Simulation summary

* BaIr2BAs in I4mm, (100) surface, 11.9 Å film: LDA (remark: doubtful: it includes the strain energy of another functional's geometry) E_surf 1.47 J m-2
* ScPd2AgGa2(10-10) surface in P-3m1, No. 164, 7.6 Å slab: LDA (remark: doubtful: it includes the strain energy of another functional's geometry) E_surf 1.84 J m-2
* TiVC(100) surface in I-4m2, No. 119, 8.2 Å slab: rMS-RPBEl (remark: doubtful: it includes the strain energy of another functional's geometry) E_surf 2.01 J m-2
* Y8IrZn2(110) surface in C2/m, No. 12, 14.5 Å slab: PET-MAD-S 1.6 (machine-learned potential) E_surf 1.12 J m-2
* ThCr2Si2-type RbCo2Se2(101) surface, 11.0 Å slab: r²SCAN E_surf 0.42 J m-2
* Pd4AuIn in C2/m, (010) surface, 5.9 Å film: HSE06 (remark: doubtful: it includes the strain energy of another functional's geometry) E_surf 1.43 J m-2
* Sc4TiSb5(110) surface in I4/mmm, No. 139, 11.5 Å slab: PET-OMat-S (machine-learned potential) E_surf 0.47 J m-2
* Pt7Ag4(001) surface in C2/m, No. 12, 13.4 Å slab: HISS (remark: doubtful: it includes the strain energy of another functional's geometry) E_surf 1.59 J m-2
* Zr2AlN(11-20) surface in R-3m, No. 166, 4.8 Å slab: r²SCAN E_surf 1.88 J m-2
* HgInPSe(11-20) surface in R3m, No. 160, 6.3 Å slab: r²SCAN E_surf 0.47 J m-2
* Y6Ga2Al(10-10) surface in P-62m, No. 189, 20.2 Å slab: r²SCAN E_surf 1.00 J m-2
* ZnSnO3 (zinc metastannate) in Pnc2, No. 30, (010) surface, 3.9 Å slab: PBEsol E_surf 1.25 J m-2